Simulation summary

- (001) O₄PbSnZn₄ surface [P1]: DFT (r2SCAN) (remark: on the ZnO side of (001), with the saddle 0.39 eV below the gas) E_a(H₂O(g) dissociative adsorption, r2SCAN) 0.00 eV
- (010) BCNb₂ surface [Cmcm]: DFT (r2SCAN) (remark: on the Nb side of (010), with the saddle 0.84 eV below the gas) E_a(H₂O(g) dissociative adsorption, r2SCAN) 0.00 eV
- (001) B₄C₄Ta₄V₃ surface [Immm]: DFT (r2SCAN) (remark: on (001), O next to Ta, H to C and Ta) E_a(H₂O(g) dissociative adsorption, r2SCAN) 0.08 eV, r2SCAN H₂O* dissociation barrier 0.68 eV, r²SCAN transition state energy for dissociative chemisorption of H₂O 0.08 eV
- (001) As₅STh₃ surface [C2/m]: DFT (r2SCAN) (remark: on (001), with the saddle 0.10 eV below the gas) E_a(H₂O(g) dissociative adsorption, r2SCAN) 0.00 eV
- (101) Ni₄OsPt₁₀Zn surface [P4/mmm]: DFT (r2SCAN) (remark: on the Ni2OsPt5 side of (101), O next to Os, H to Pt) E_a(H₂O(g) dissociative adsorption, r2SCAN) 0.03 eV, r2SCAN H₂O* dissociation barrier 0.70 eV, r²SCAN transition state energy for dissociative chemisorption of H₂O 0.03 eV, dissociative chemisorption energy of H₂O with fragments on neighbouring sites at the r²SCAN level -0.50 eV
- (0001) AlB₆Ta₂ surface [P6/mmm]: DFT (r2SCAN) (remark: on (0001), with the saddle 0.05 eV below the gas) E_a(H₂O(g) dissociative adsorption, r2SCAN) 0.00 eV
- (100) Ni₅PdTaTe₂ surface [C2/m]: DFT (r2SCAN) (remark: on (100), next to Pd) E_a(H₂O(g) dissociative adsorption, r2SCAN) 1.64 eV, r2SCAN H₂O* dissociation barrier 1.91 eV, r²SCAN transition state energy for dissociative chemisorption of H₂O 1.64 eV, dissociative chemisorption energy of H₂O with fragments on neighbouring sites at the r²SCAN level 1.40 eV
- (010) Al₄BeIr₅PtZn surface [Imm2]: DFT (r2SCAN) (remark: on the IrPtBeZn side of (010), with the saddle 0.12 eV below the gas) E_a(H₂O(g) dissociative adsorption, r2SCAN) 0.00 eV